Calculations on substitutional Si on the C site near the interface of nitrided SiO2 on 4H-SiC(11-20) (3.8 Å into the 4H-SiC from interface 2, at a site bonded to 4 Si) with HSE06 (remark: one site in one model) yield a spin-only total magnetic moment of the supercell, charge state +1 of 1 Bohr magnetons, a shortest bond length of the Si atom, to Si, charge state +1 of 2.169 Å, an IAO charge of the Si atom, charge state +1 of -0.10 e and a largest atomic Hirshfeld spin population, on Si, charge state +1 of 0.25 Bohr magnetons.
With HSE06-D3(BJ) on r²SCAN+rVV10 geometries, we obtain for one Se atom on free-standing monolayer 1H-WSe2 with two Se vacancies, one in each face and as close as they can be (at the transition state for passing through) (remark: bonds of the sheet break open; changing places with one of the sheet's atoms may be far easier) a net spin moment of 2 Bohr magnetons, a largest counter-aligned local moment, magnitude within its PAW sphere of 0.09 Bohr magnetons, a largest local magnetic moment (magnitude, within the PAW sphere) of 0.59 Bohr magnetons and a computed E_gap(Γ) for a sheet supercell of 79 atoms of 1.36 eV.
With HSE06, we obtain for O vacancy near the amorphous La2O3/amorphous SiO2 interface (6.0 Å into the amorphous SiO2 from interface 1, at a site bonded to 2 Si) (remark: one site in one model) a spin-only total magnetic moment of the supercell, charge state 0 of 0.00 Bohr magnetons and a shortest Si···Si separation across the vacancy, charge state 0 of 2.43 Å.
With HSE06, we obtain for a Ga vacancy near the interface of a HfO2 layer on a GaN(0001) substrate (6.1 Å into the GaN from interface 1, the Ga face, (0001), of GaN against HfO2, at a site bonded to 4 N) (remark: one site in one model) a spin-only total magnetic moment of the supercell, charge state -2 of 1 Bohr magnetons, a shortest N···N separation across the vacancy, charge state -2 of 3.41 Å and a largest atomic Hirshfeld spin population, on N, charge state -2 of 0.74 Bohr magnetons.
With HSE06, we obtain for substitutional defect Si_S in an unsupported 1T-PtS2 sheet one monolayer thick (remark: the same atoms are lower as another defect; such sites, shapes and spins missed their lab check) an overall spin moment when the charge is -1 of 1 Bohr magnetons, a nearest-neighbor Si–Pt distance in charge state -1 of 2.33 Å and a QB(Si) at q = -1 of 1.54 e.
Calculations on an O vacancy with 2 N in place of 2 O beside it near the interface of amorphous SiO2 on amorphous InGaZnO4 (3.3 Å into the amorphous InGaZnO4 from interface 1) with HSE06 (remark: one site in one model) yield a spin-only total magnetic moment of the supercell, charge state 0 of 0.00 Bohr magnetons.
With rev-vdW-DF2 on r²SCAN+rVV10 geometries, we obtain for one Ne atom on free-standing graphene with a four-atom hole (one C and its three neighbours) (at the transition state for passing through) (remark: the spin state depends on the k-mesh) a net spin moment of 0.22 Bohr magnetons.
Calculations on an S vacancy near the interface of an amorphous SiO2 layer on a MoS2 monolayer (1.5 Å into the monolayer MoS2 from interface 1, at a site bonded to 3 Mo) with HSE06+D3(BJ) (remark: one site in one model; a broken-symmetry spin state) yield a spin-only total magnetic moment of the supercell, charge state -1 of 1 Bohr magnetons, a shortest Mo···Mo separation across the vacancy, charge state -1 of 3.09 Å and a largest atomic Hirshfeld spin population, on Mo, charge state -1 of 0.64 Bohr magnetons.
With RPBE-D3(0) on r²SCAN+rVV10 geometries, we obtain for one Cl atom on freestanding graphene bearing a divacancy whose 4 pore-rim carbon atoms have been exchanged for N (where it lands) a net spin moment of 1 Bohr magnetons.
With HSE06, we obtain for a Si dangling bond (backed by three Si) with added SH near the Si2N2O/Si(001) interface (1.0 Å into the Si from interface 2) (remark: one site in one model; its depth differs with its charge) a spin-only total magnetic moment of the supercell, charge state 0 of 0.00 Bohr magnetons.
Calculations on an O vacancy with added N near the interface of orthorhombic HfO2(100) on amorphous SiO2 (0.7 Å into the orthorhombic HfO2 from interface 1) with HSE06 (remark: one site in one model) yield a spin-only total magnetic moment of the supercell, charge state -1 of 0.00 Bohr magnetons, a minimum bond length at the N atom (N–Hf bond), charge state -1 of 1.975 Å and an IAO charge of the N atom, charge state -1 of -0.88 e.
With HSE06, we obtain for an O dangling bond (backed by one Si) with added F near the interface of SiO2 on Si0.75Ge0.25(001) strained to Si (5.4 Å into the amorphous SiO2 from interface 1) (remark: one site in one model; the passivant doesn't stay bonded at the defect; the defect moves or rebonds away from this site) a spin-only total magnetic moment of the supercell, charge state -2 of 0.00 Bohr magnetons, a minimum bond length at the F atom (F–Si bond), charge state -2 of 1.691 Å and an IAO charge of the F atom, charge state -2 of -0.62 e.
With HSE06, we obtain for iron on the gallium site near the interface of a-Al2O3 on a-InGa3Zn2O8 (0.4 Å into the amorphous InGa3Zn2O8 from interface 1, at a site bonded to 4 O) (remark: one site in one model) a spin-only total magnetic moment of the supercell, charge state -1 of 4 Bohr magnetons, a minimum bond length at the Fe atom (Fe–O bond), charge state -1 of 1.991 Å, an IAO charge of the Fe atom, charge state -1 of 1.37 e and a largest atomic Hirshfeld spin population, on Fe, charge state -1 of 3.67 Bohr magnetons.
With HSE06, we obtain for a vacant C site near the interface of Al2O3 on 4H-SiC(0001) (1.4 Å into the 4H-SiC from interface 1, the Si face, (0001), of 4H-SiC against Al2O3, at a site bonded to 4 Si) (remark: one site in one model) a spin-only total magnetic moment of the supercell, charge state 0 of 0.00 Bohr magnetons and a shortest Si···Si separation across the vacancy, charge state 0 of 2.62 Å.
With HSE06+D3(BJ), we obtain for an O vacancy near the interface of amorphous HfO2 on monolayer MoS2 (6.1 Å into the amorphous HfO2 from interface 2, at a site bonded to 3 Hf) (remark: one site in one model) a spin-only total magnetic moment of the supercell, charge state +1 of 1 Bohr magnetons, a shortest Hf···Hf separation across the vacancy, charge state +1 of 3.47 Å and a largest atomic Hirshfeld spin population, on Hf, charge state +1 of 0.56 Bohr magnetons.
Calculations on oxygen-vacancy–hydrogen complex near the interface of an amorphous Al2O3 film on amorphous SiO2 (0.5 Å into the amorphous Al2O3 from interface 2) with HSE06 (remark: one site in one model) yield a spin-only total magnetic moment of the supercell, charge state +1 of 0.00 Bohr magnetons, a minimum bond length at the H atom (H–Al bond), charge state +1 of 1.685 Å and an IAO charge of the H atom, charge state +1 of -0.29 e.